Computed values

- adsorbed XeF2 on fluorinated monoclinic-phase HfO2(001) with a bridging F density of 7.6 nm⁻², not dissociated, surface concentration 0.95E14 cm-2: ωB97M-V//r2SCAN+rVV10 (remark: not checked against measurements; one of several forms of this termination; the surface is metastable, as it has a lower form; at best metastable, as a reacted form is lower in r2SCAN+rVV10) adsorption energy (negative if bound) -1.14 eV
- the aqueous equilibrium [Pb(C2H3N3)(H2O)5]²⁺ ⇌ [Pb(C2H2N3)(H2O)3]⁺ + 2 H2O + H⁺, ligand, in any protonation state: 1,2,4-triazole: ωB97M-V/SMD//B3LYP-D4 with no outer waters and a literature proton hydration energy (remark: this method missed its lab check; the method's mean absolute error on like measurements is 4.1 log units) pKa at 25 °C 2.8, standard Gibbs energy of reaction at 25 °C 15.7 kJ/mol
- α-cristobalite SiO2(101) with 4.9 F per nm², etch step (*O)3SiF + CHF3(g) → (*O)2SiF2 + *OCHF2 (CHF3 breaking the Si-O back bond), 1.63 nm² cell: HSE06-D3(BJ)//r2SCAN+rVV10 with a ωB97M-V cluster correction (remark: r2SCAN+rVV10 missed its lab check on barriers) activation barrier (from the adsorbed state) 2.95 eV, transition-state energy (relative to the separated reactants) 2.75 eV, reverse barrier 2.18 eV, overall barrier (largest rise from any state to a later one) 2.95 eV
- boron nitride in P63mc, (0001) intrinsic stacking fault with ...ABABCACA... stacking: PBEsol on r2SCAN geometries step in an electron's potential energy across the fault (going towards the cation face) -0.083 eV